Calculated properties

Calculations on W2ReMoSe8 in P-6m2 (1 + 1 superlattice) with DFT (PBE) yield a total magnetic moment per atom of 0.0 μ_B/atom.

Calculations on CoNiCu2Al4 in P4/mmm, #123 (superlattice period 2 + 2) with DFT (PBE) (remark: doubtful) yield a total magnetic moment per atom of 0.1 μ_B/atom.